When Fe₂B₂O₅ (#2) (ion: Li, by: interstitial, directions: 1) is calculated with a learned potential (on structures that it relaxed and DFT didn't), the MLIP migration barrier of interstitial Li along the lowest-energy path is 0.34 eV.